{"compound": "YPuBr5", "space_group": "P21/m", "method": "r²SCAN+rVV10", "mean Bader charge (Y) [e]": 1.97, "mean Bader charge (Pu) [e]": 1.61, "mean Bader charge (Br) [e]": -0.72}
{"compound": "CaCo3C4O12", "space_group": "P1, #1", "method": "r²SCAN+U", "mean Bader charge (Ca) [e]": 1.67, "mean Bader charge (Co) [e]": 1.50, "mean Bader charge (C) [e]": 2.39, "mean Bader charge (O) [e]": -1.31}
{"compound": "orthorhombic perovskite RhPrO3", "method": "r²SCAN", "mean Bader charge (Pr) [e]": 2.23, "mean Bader charge (Rh) [e]": 1.31, "mean Bader charge (O) [e]": -1.18}
{"compound": "NbCrSi", "space_group": "P-62m", "method": "r²SCAN", "mean Bader charge (Nb) [e]": 0.94, "mean Bader charge (Cr) [e]": 0.40, "mean Bader charge (Si) [e]": -1.34}